Formula, Symmetry, Case, Theory, Remark, Result
LaPS, "Pnma, no. 62", -, DFT (r2SCAN), -, rms displacement of S along the a axis at 298 K 0.092 Å; b-axis RMS displacement of S at 298 K 0.076 Å; r.m.s. amplitude of thermal vibration of S along the c-axis at T = 298 K 0.078 Å
zinc aluminum oxide (ZnAl10O16), "R3m, no. 160", -, DFT (r2SCAN), -, pressure coefficient dω/dp of the highest optical phonon 4.4 cm-1/GPa; Grüneisen parameter of the highest-frequency mode 1.04; minimum mode Grüneisen parameter for frequencies at or above 50 cm-1 0.16; bulk modulus B 212 GPa
yttrium platinum arsenide (YPtAs), "P63/mmc, no. 194", -, DFT (r2SCAN), -, Drude plasma frequency in the a direction 2.8 eV; ωp (E ∥ c) 3.5 eV
SrPdIn4 intermetallic, "Cmcm, no. 63", -, DFT (r2SCAN), -, electron-phonon resistivity at 300 K 20 μΩ·cm
TiSn3O8, Immm, -, DFT (r2SCAN), -, bandgap temperature coefficient dE_g/dT at room temperature -0.37 meV/K; zero-point motion correction to the bandgap -441 meV; band gap renormalization at room temperature -484 meV; ΔEg (0 K → 300 K) -43 meV; average electronic dielectric constant 4.70
La2B8O15, "P2/c, no. 13", -, DFT (r2SCAN), without LO-TO splitting, highest phonon wavenumber at q = 0 (without LO–TO splitting) 1289 cm⁻¹
chalcopyrite In0.5Al0.5As, -, -, r2SCAN+rVV10, without LO-TO splitting, highest phonon wavenumber at q = 0 (without LO–TO splitting) 359 cm⁻¹
barium calcium oxide (BaCa2O3), "P-3m1, no. 164", conduction-band electrons, HSE06 + spin-orbit coupling, -, thermopower at 900 K for a doping level of 1e+18 cm⁻³ -686 μV/K; thermopower at 900 K for a doping level of 1e+19 cm⁻³ -488 μV/K; thermopower at 900 K for a doping level of 1e+20 cm⁻³ -293 μV/K; thermopower at 900 K for a doping level of 1e+21 cm⁻³ -118 μV/K